1. Ni (Fm-3m), free-standing 0.99 nm diameter [110] nanowire, 18 atoms per repeat: DFT-PBEsol average change in bond distances from the unrelaxed bulk cut to the optimized geometry -1.2 %, greatest width of the nanowire between atomic centres 9.1 Å
2. hexagonal TaSi2 (P6_222), freestanding nanowire (growth direction [2-1-10], diameter 0.59 nm), 9-atom Ta3Si6 repeat unit: DFT-r2SCAN (remark: partly reconstructed from the ideal cut) average change in bond distances from the unrelaxed bulk cut to the optimized geometry 1.8 %, greatest width of the nanowire between atomic centres 5.5 Å
3. hexagonal Re (P6_3/mmc), freestanding nanowire (growth direction [0001], diameter 0.46 nm), 5 atoms in one repeat length: DFT-r2SCAN (remark: the relaxation wasn't fully converged; magnetic here, unlike the bulk, perhaps spuriously) average change in bond distances from the unrelaxed bulk cut to the optimized geometry -8.0 %, greatest width of the nanowire between atomic centres 2.7 Å
4. cubic IrAl (Pm-3m), freestanding nanowire (growth direction [111], diameter 2 nm), 122-atom Al61Ir61 repeat unit: DFT-r2SCAN average change in bond distances from the unrelaxed bulk cut to the optimized geometry -0.5 %, greatest width of the nanowire between atomic centres 19.2 Å
5. hexagonal Ti (P6_3/mmc), freestanding nanowire (growth direction [2-1-10], diameter 1.03 nm), 14 atoms in one repeat length: DFT-r2SCAN (remark: magnetic here, unlike the bulk, perhaps spuriously) average change in bond distances from the unrelaxed bulk cut to the optimized geometry -1.9 %, greatest width of the nanowire between atomic centres 9.5 Å
6. tetragonal Ta2Si (I4/mcm), freestanding nanowire (growth direction [001], diameter 0.64 nm), 10-atom Ta6Si4 repeat unit: DFT-r2SCAN (remark: magnetic here, unlike the bulk, perhaps spuriously) average change in bond distances from the unrelaxed bulk cut to the optimized geometry -1.7 %, greatest width of the nanowire between atomic centres 4.6 Å
7. trigonal Cu2Al3 (P-3m1), freestanding nanowire (growth direction [2-1-10], diameter 0.56 nm), 7-atom Al4Cu3 repeat unit: DFT-r2SCAN average change in bond distances from the unrelaxed bulk cut to the optimized geometry -1.1 %, greatest width of the nanowire between atomic centres 4.2 Å
8. orthorhombic HfSi2 (Cmcm), freestanding nanowire (growth direction [100], diameter 0.47 nm), 4-atom HfSi3 repeat unit: DFT-r2SCAN (remark: magnetic here, unlike the bulk, perhaps spuriously) average change in bond distances from the unrelaxed bulk cut to the optimized geometry -6.9 %, greatest width of the nanowire between atomic centres 2.8 Å